Computed values

With r²SCAN, we obtain for ordered Hg0.2Zn0.4Cd0.4S0.2Te0.8 (space group P1, triclinic) a hole eff. mass (directional harmonic avg.) of 0.220 m₀.

Calculations on As1 Cu1 O1 Pd1 (space group P4/nmm, tetragonal) (+1.5% biaxial strain in the (001) plane) with MS-B86bl yield a calculated energy band gap of 0.00 eV.